Calculations on Cr2MoVN4 [P3m1] (P3m1 order with 4% unlike pairs) with WC (remark: doubtful: it includes the strain energy of another functional's geometry) yield an energy relative to the P-6m2 order with 18% unlike pairs of 9.404 meV/atom.